Formula & Symmetry & Theory & Remark & Surface energy [J/m2] \\
\hline
Mo$_4$TaTiSc$_4$C$_{10}$(10$\bar{1}$) & P2/m, #10 & r2SCAN meta-GGA & perhaps lowered by a distortion & 2.28 \\